Simulation summary

Task: estimate the PBEsol result for hcp-Os symmetric tilt GB, GB plane (202̄3), tilt axis [12̄10] (remark: the same calculation in r2SCAN missed its lab check).
Answer: grain boundary energy 2.369 J m⁻²

Q: What does HSE06 on r²SCAN geometries give for an O atom (bonded to 3 In and 1 Ga; 3.03 Å from the defect) at interstitial H (charge -1; as H on metal; nearest metals In at 1.8 Å, Zn at 1.9 Å, Ga at 2.7 Å, In at 2.9 Å and In at 3.3 Å) in amorphous phase of In-Ga-Zn-O with 3:1:1 cation stoichiometry (remark: such values missed their lab check; a learned potential made the glass; usually not the lowest form at this charge; the sign means little, as η is near 1)?
A: The ¹⁷O quadrupolar coupling constant C_Q is 2.13 MHz.

Q: What does ωB97X-D3(BJ) give for gaseous MoCp2H⁻ (singlet, anion of: bis(cyclopentadienyl)hydridomolybdenum)?
A: The ZPE correction is 4.752 eV.

Task: estimate the CCSD(T)//PBE0-D3(BJ) result for the gas-phase reaction Nb(NtBu)(NMe2)3 → Nb(NtBu)H(NMe2)2 + MeN=CH2 (remark: not checked against measurements; the saddle lies below the separated products).
Answer: one-step enthalpy of the transition state relative to the reactants at 298 K 171.7 kJ mol⁻¹

Q: What does RPBE on r²SCAN geometries give for vacancy-mediated Na diffusion in nickel monoaluminide (NiAl) (space group Pm3̄m) (Al sublattice, paired with V_Al, rich limits at the elemental references or the onset of spontaneous vacancy formation, other compounds not considered) (remark: the same calculation in r2SCAN missed its lab check; an upper bound; diffusion in real samples may be far faster)?
A: The Q with thermal equilibrium vacancies (Ni-rich limit) is 2.44 eV and the Q with thermal equilibrium vacancies (Al-rich limit) is 3.48 eV.

Task: estimate the ωB97M-V/SMD//B3LYP-D4 result for the splitting of the silicon–chlorine bond of SiH(SiH₃)₂–Cl (a cluster mimicking silicon etched with a halogen) by solvent water with assistance from HF (3 additional explicit H₂O, etchant at 1 mol L⁻¹, associative reaction path) (remark: this method missed its lab check; no saddle was found, so a constrained structure stands in for it).
Answer: activation free energy from the separated reactants to the first transition state (Si–O bond formation) at 25 °C 35.1 kJ mol⁻¹

Task: estimate the scalar-relativistic LDA result for an isolated pair of neutral Mo and Lu atoms (lowest electronic state found, relative to the separate atoms) (remark: not checked against measurements).
Answer: interatomic potential energy U(r) at r = 0.8 Å 579.2 eV, interatomic potential energy U(r) at r = 0.9 Å 342.5 eV, interatomic potential energy U(r) at r = 1 Å 204.1 eV, interatomic potential energy U(r) at r = 1.1 Å 122.9 eV, interatomic potential energy U(r) at r = 1.2 Å 74.38 eV and interatomic potential energy U(r) at r = 1.3 Å 44.76 eV

Q: What does PBEsol give for Bi_2 cluster on the clean Ta-terminated θ-TaN(0001) surface (minimum-energy surface-parallel geometry)?
A: The r_min(Bi-Bi) within the cluster is 3.30 Å, the shortest distance to a surface Ta atom is 2.80 Å, the cluster net charge from Bader analysis is -0.58 e, the sum of the Hirshfeld spin moments of the cluster atoms is 0.0 Bohr magnetons and the E_adh, frozen free-cluster reference (positive = bound) is 7.83 eV.

Q: What does ωB97X-D3(BJ) give for gaseous Se(OEt)2⁻ (doublet, anion of: diethoxoselenium)?
A: The ZPE correction is 3.766 eV.

Q: What does r2SCAN give for Hf on Al's site in CuAl2 (space group I4/mcm) (remark: not checked against measurements)?
A: The defect formation energy of dissolved Hf, chemical potentials fixed by bulk Hf and bulk Al is -0.42 eV.

Q: What does PBEsol + Boltzmann transport with a constant mean free path give for Mg₂BaLi₂Ge₂ (space group R3̄m) (r2SCAN-optimized geometry) (remark: not checked against measurements)?
A: The relative resistivity change in a transverse magnetic field (orbital effect, averaged over three axes, B times mean free path of 100 T nm) is 2.3 %, the relative resistivity change in a transverse magnetic field (orbital effect, averaged over three axes, B times mean free path of 1000 T nm) is 98 %, the relative resistivity change from orbital motion in a longitudinal magnetic field, averaged over three axes at Bℓ = 100 T nm is 0.74 % and the relative resistivity change from orbital motion in a longitudinal magnetic field, averaged over three axes at Bℓ = 1000 T nm is 19 %.

Task: estimate the r²SCAN+rVV10//rev-vdW-DF2 result for the reaction CH3N(C)CH2CHCH2* + O* → CH3N(C)CH2CCH2* + OH* on Ni(111) (remark: not checked against measurements).
Answer: surface reaction energy ΔE, each adsorbate in its own cell 0.14 eV